DFT results

formula & system & method & remark & lasting energy change (of the relaxed slab and whatever left it, at rest, over the untouched slab and the free projectile) [eV] \\
\hline
Si(100)-(2×1) dimer rows capped with one H per dimer atom, 3.4 H per nm² swapped for F & one impact of a neutral 25 eV Ar atom, normal incidence, impact parameter 1.44 Å to F (1.5 Å above the top) and 1.75 Å to Si (at the top), slab at 0 K & r2SCAN & not checked against measurements; one trajectory, not a mean & 2.13 \\